Computed values

Cu2GaZr (P63/mmc) was studied in GGA-PBEsol, where its C33 equals 236.2 GPa, its C44 equals 66.08 GPa, its Hill-averaged Poisson ratio equals 0.302, its v_L (polycrystal) equals 5.364 km/s, its v_t (polycrystal) equals 2.855 km/s and its elastic-constant Debye temperature T_D equals 386.4 K.
PtPdNi2Si2 (P4mm) was studied in GGA-PBEsol, where its C33 equals 388.6 GPa, its C44 equals 77.16 GPa, its Hill-averaged Poisson ratio equals 0.345, its v_L (polycrystal) equals 5.553 km/s, its v_t (polycrystal) equals 2.704 km/s and its elastic-constant Debye temperature T_D equals 390.1 K.
Co6Nb5Ta2 (R-3m) was studied in GGA-PBEsol, where its C33 equals 397.3 GPa, its C44 equals 83.51 GPa, its Hill-averaged Poisson ratio equals 0.303, its v_L (polycrystal) equals 5.907 km/s, its v_t (polycrystal) equals 3.140 km/s and its elastic-constant Debye temperature T_D equals 434.9 K.
Within GGA-PBEsol, CdCo2Si (Cmmm) (remark: doubtful: it relaxed to a cell whose proportions differ from the given one's by over 8%) is found to have a C33 of 257.5 GPa, a C44 of 95.27 GPa, a Hill-averaged Poisson ratio of 0.288, a v_L (polycrystal) of 5.829 km/s, a v_t (polycrystal) of 3.182 km/s and an elastic-constant Debye temperature T_D of 458.7 K.
Within GGA-PBEsol, Al2LaY4 (R-3m) is found to have a C33 of 114.9 GPa, a C44 of 28.79 GPa, a Hill-averaged Poisson ratio of 0.271, a v_L (polycrystal) of 4.294 km/s, a v_t (polycrystal) of 2.408 km/s and an elastic-constant Debye temperature T_D of 265.7 K.
BaGa4O7 (P63/m) was studied in GGA-PBEsol, where its C33 equals 259.8 GPa, its C44 equals 60.12 GPa, its Hill-averaged Poisson ratio equals 0.300, its v_L (polycrystal) equals 6.330 km/s, its v_t (polycrystal) equals 3.386 km/s and its elastic-constant Debye temperature T_D equals 482.1 K.
Ir6Nb7 (R-3m) was studied in GGA-PBEsol, where its C33 equals 469.2 GPa, its C44 equals 97.70 GPa, its Hill-averaged Poisson ratio equals 0.295, its v_L (polycrystal) equals 5.568 km/s, its v_t (polycrystal) equals 3.002 km/s and its elastic-constant Debye temperature T_D equals 394.3 K.
InRh4Sn6 (I-42m) was studied in GGA-PBEsol, where its C33 equals 200.7 GPa, its C44 equals 58.70 GPa, its Hill-averaged Poisson ratio equals 0.323, its v_L (polycrystal) equals 4.440 km/s, its v_t (polycrystal) equals 2.271 km/s and its elastic-constant Debye temperature T_D equals 275.7 K.
Within HSE06, AuLaSi (P63/mmc) is found to have a C33 of 111.7 GPa, a C44 of 45.61 GPa and a Hill-averaged Poisson ratio of 0.278.
Within HSE06, AlC2HfTa2 (P63/mmc) is found to have a C33 of 379.1 GPa, a C44 of 170.3 GPa and a Hill-averaged Poisson ratio of 0.205.
Within GGA-PBEsol, Nb4SiZn (P4/mcc) is found to have a C33 of 314.5 GPa, a C44 of 125.8 GPa, a Hill-averaged Poisson ratio of 0.266, a v_L (polycrystal) of 6.425 km/s, a v_t (polycrystal) of 3.626 km/s and an elastic-constant Debye temperature T_D of 475.1 K.
AsBNb2 (P63/mmc) was studied in GGA-PBEsol, where its C33 equals 366.9 GPa, its C44 equals 199.0 GPa, its Hill-averaged Poisson ratio equals 0.237, its v_L (polycrystal) equals 6.991 km/s, its v_t (polycrystal) equals 4.106 km/s and its elastic-constant Debye temperature T_D equals 555.0 K.
Within GGA-PBEsol, AlGa4Ni5 (P4/mmm) is found to have a C33 of 208.6 GPa, a C44 of 101.9 GPa and a Hill-averaged Poisson ratio of 0.360.
Within GGA-PBEsol, C2Mo3N2Ta (P-6m2) is found to have a C33 of 859.0 GPa, a C44 of 282.0 GPa, a Hill-averaged Poisson ratio of 0.205, a v_L (polycrystal) of 8.292 km/s, a v_t (polycrystal) of 5.051 km/s and an elastic-constant Debye temperature T_D of 765.2 K.
InSbTe2 (R3m) was studied in r²SCAN, where its C33 equals 26.49 GPa, its C44 equals 9.84 GPa, its Hill-averaged Poisson ratio equals 0.274, its v_L (polycrystal) equals 2.507 km/s, its v_t (polycrystal) equals 1.398 km/s and its elastic-constant Debye temperature T_D equals 143.1 K.
Within GGA-PBEsol, Mo8Ru (I4/mmm) is found to have a C33 of 469.1 GPa, a C44 of 106.6 GPa, a Hill-averaged Poisson ratio of 0.318, a v_L (polycrystal) of 6.439 km/s, a v_t (polycrystal) of 3.325 km/s and an elastic-constant Debye temperature T_D of 447.8 K.
Al2CuNiRu (I4mm) was studied in GGA-PBEsol, where its C33 equals 264.3 GPa, its C44 equals 118.1 GPa, its Hill-averaged Poisson ratio equals 0.286, its v_L (polycrystal) equals 6.422 km/s, its v_t (polycrystal) equals 3.516 km/s and its elastic-constant Debye temperature T_D equals 505.3 K.
Within rVV10, Se6Sn2Zr (R-3) (remark: doubtful: it relaxed to a cell whose proportions differ from the given one's by over 8%) is found to have a C33 of 32.59 GPa, a C44 of 6.60 GPa and a Hill-averaged Poisson ratio of 0.332.
Within GGA-PBEsol, BaNbP2O8 (P-3m1) is found to have a C33 of 78.61 GPa, a C44 of 41.73 GPa and a Hill-averaged Poisson ratio of 0.264.
Au2BaBi4 (P42/mnm) was studied in GGA-PBEsol, where its C33 equals 79.08 GPa, its C44 equals 20.63 GPa and its Hill-averaged Poisson ratio equals 0.401.
Within GGA-PBEsol, InS2Sc (P63/mmc) is found to have a C33 of 118.4 GPa, a C44 of 30.17 GPa, a Hill-averaged Poisson ratio of 0.246, a v_L (polycrystal) of 4.768 km/s, a v_t (polycrystal) of 2.769 km/s and an elastic-constant Debye temperature T_D of 329.2 K.
AlRh4 (I4/m) was studied in HSE06, where its C33 equals 361.6 GPa, its C44 equals 157.4 GPa and its Hill-averaged Poisson ratio equals 0.298.
BeCdSn2P4 (I-4) was studied in r²SCAN, where its C33 equals 113.7 GPa, its C44 equals 53.43 GPa, its Hill-averaged Poisson ratio equals 0.259, its v_L (polycrystal) equals 5.349 km/s, its v_t (polycrystal) equals 3.050 km/s and its elastic-constant Debye temperature T_D equals 357.2 K.
LaP2Y (R-3m) was studied in GGA-PBEsol, where its C33 equals 136.1 GPa, its C44 equals 69.47 GPa, its Hill-averaged Poisson ratio equals 0.243, its v_L (polycrystal) equals 5.567 km/s, its v_t (polycrystal) equals 3.245 km/s and its elastic-constant Debye temperature T_D equals 370.1 K.